Calculated properties

Compound & Symmetry & System & Method & Computed bandgap [eV] \\
\hline
ZnCd3Te4 & P-43m & - & LDA & 0.73 \\
Al$_{2}$B$_{2}$N$_{3}$P & Cm, No. 8 & (010) surface, 6.7 Å thick film & PBE+D3 & 1.68 \\
Sn$_{2}$S$_{3}$Se & Cm, No. 8 & - & HSE06@PBE & 1.69 \\
La$_{2}$NiS$_{4}$ & I4/mmm, No. 139 & - & PW91 & 0.00 \\